* RbNiO2 [I-42d, no. 122]: r²SCAN+U magnetic moment per atom 0.00 Bohr magnetons per atom
* W4IrB4 [C2/m, no. 12]: DFT-r2SCAN magnetic moment per atom 0.00 Bohr magnetons per atom
* B4As3P [P63mc, no. 186]: r²SCAN+rVV10 magnetic moment per atom 0.00 Bohr magnetons per atom
* Cu2HgSnSe3S [Cm, no. 8]: r²SCAN+rVV10 magnetic moment per atom 0.00 Bohr magnetons per atom
* PaGe [P63/mmc, no. 194]: DFT-r2SCAN magnetic moment per atom 0.00 Bohr magnetons per atom
* NaZr3O2N2 [P63/mmc, no. 194]: DFT-r2SCAN magnetic moment per atom 0.00 Bohr magnetons per atom
* LaRh [Cmcm, no. 63]: DFT-r2SCAN magnetic moment per atom 0.00 Bohr magnetons per atom
* MnPd15AsS15 [P1, no. 1]: DFT-r2SCAN (remark: the magnetic order is undecided) magnetic moment per atom 0.13 Bohr magnetons per atom
* Zn16TiSi15N32 [P1]: r²SCANh magnetic moment per atom 0.00 Bohr magnetons per atom
* Ca5Mg4V6O24 [Fddd, no. 70]: DFT-HSE06 magnetic moment per atom 0.00 Bohr magnetons per atom
* SnSi2Se4S2 [Ibam, no. 72]: DFT-r2SCAN magnetic moment per atom 0.00 Bohr magnetons per atom
* UW7Sb16O48 [P1]: r²SCANh magnetic moment per atom 0.00 Bohr magnetons per atom